Simulation summary

Task: estimate the LDA result for CSi3 (P3m1, no. 156).
Answer: volume 14.3 A^3/atom

Q: What does r²SCAN give for PbVO3 (P4mm, no. 99) (+1.5% (001) biaxial strain)?
A: The net spin moment is 0.00 μB per atom.

Task: estimate the r²SCAN result for Ta2VNb3C6 (C2/m, no. 12) (+0.75% (100) biaxial strain).
Answer: volume 11.0 A^3/atom

Q: What does LDA give for Fe5Co3Pt2 (P4/mmm, no. 123) (lattice parameters set to Fe5Co3Ni2 values)?
A: The largest atomic spin magnetic moment is 2.291 μ_B.

Q: What does HSE06@PBE give for Mg2ZnO3 (P-6m2, no. 187) (-1% (0001) biaxial strain)?
A: The calculated smallest direct gap is 4.276 eV.

Task: estimate the PBEsol result for La2FeTiO6 (P4/mmm, no. 123) (remark: doubtful).
Answer: net spin moment 0.16 μB per atom

Task: estimate the PET-OMAD-S (machine-learned potential) result for In2Ga2N3As (Pm, no. 6) (uniaxial strain ε = -0.75% along [100]).
Answer: strain energy E_s 0.478 meV/atom and uniaxial stress (tension positive) -1.318 GPa

Q: What does PBEsol give for ScGaAl2N4 (P3m1, no. 156) (-0.5% (0001) biaxial strain)?
A: The ε_zz (z normal to the (0001) plane) is 0.367 %.

Task: estimate the PBE result for TiCrC2 (R-3m, no. 166) (uniaxial strain ε = -2.4% along [0001]).
Answer: volume 9.1 A^3/atom

Task: estimate the LAK result for Pu2C3-type yttrium sesquicarbide (+2.25% (001) biaxial strain).
Answer: N(E) within ~0.4 eV of E_F 0.318 states/eV per atom

Q: What does r²SCAN give for Pb3ZrTi2O9 (Pmm2, no. 25)?
A: The calculated smallest direct gap is 2.663 eV.

Task: estimate the PBE result for a nanosheet of zirconium disulfide (ZrS2).
Answer: calculated bandgap 1.18 eV